DFT results

trigonal Pb3S6Te2Zn5 in P3m1, No. 156, lattice fixed to that of Cd3Zn5S6Te2 by GGA-PBEsol → harmonic average of the effective mass of holes over crystal directions 1.186 m_0
α-KrF2 in I4/mmm, at 2 GPa by rev-vdW-DF2 (remark: doubtful) → harmonic average of the effective mass of holes over crystal directions 2.631 m_0
tetragonal Ba2O9Sn3Sr in P4/mmm, No. 123 by SCAN (remark: doubtful) → harmonic average of the effective mass of holes over crystal directions 1.195 m_0
trigonal MgPb2Te4Zn in P3m1, No. 156 by GGA-PBEsol (remark: doubtful) → harmonic average of the effective mass of holes over crystal directions 0.427 m_0
hexagonal CaH6LuNa in P-6, No. 174, (11-20)-plane biaxial strain: +1.6%, cell clamped out of plane by HSE06 (remark: doubtful) → harmonic average of the effective mass of holes over crystal directions 1.208 m_0
orthorhombic HfNO2Y in I2_12_12_1, No. 24 by MN15-L → harmonic average of the effective mass of holes over crystal directions 1.009 m_0
KNiO6I in P312 by r²SCAN (remark: doubtful) → harmonic average of the effective mass of holes over crystal directions 4.308 m_0
tetragonal Cl4GeLi2 in I4/mmm, No. 139 by SCAN → harmonic average of the effective mass of holes over crystal directions 0.179 m_0
ZnTlN3O6 in R3, on the lattice of CdTlN3O6 by GGA-PBEsol (remark: doubtful) → harmonic average of the effective mass of holes over crystal directions 1.508 m_0
rhombohedral Cl6KNaSr2 in R3, No. 146, ε_biax = -1.6% in the (10-10) plane by r²SCAN (remark: doubtful) → harmonic average of the effective mass of holes over crystal directions 1.627 m_0
sinoite (disilicon dinitride oxide), +2.4% shear deformation between [100] and [010] by TASK → harmonic average of the effective mass of holes over crystal directions 2.102 m_0
Ga4TiO8 in C2/m by GGA-PBEsol → harmonic average of the effective mass of holes over crystal directions 3.087 m_0